Computed values

With DFT-HSE06, we obtain for Na5MgSnSb (P-6m2) a calculated VBM–CBM gap of 0.58 eV.
With DFT-HSE06, we obtain for CaSO4 (P4_2/mcm, No. 132) a calculated VBM–CBM gap of 6.15 eV.
With DFT-HSE06, we obtain for RaPt (Fm-3m, No. 225) a calculated VBM–CBM gap of 0.00 eV.
Calculations on V2SiO4 (Fddd, No. 70) with r²SCAN+U yield a calculated VBM–CBM gap of 2.26 eV.
With DFT-PBE, we obtain for MnCo (P4/mmm, No. 123) a calculated VBM–CBM gap of 0.00 eV.
With DFT-HSE06, we obtain for H2Si2O3 (R-3) a calculated VBM–CBM gap of 8.09 eV.
Calculations on NaAuF2 (P6_222, No. 180) with DFT-HSE06 yield a calculated VBM–CBM gap of 2.49 eV.
Calculations on Li2SiO3 (Cmc2_1, No. 36) with PBE0 yield a calculated VBM–CBM gap of 7.92 eV.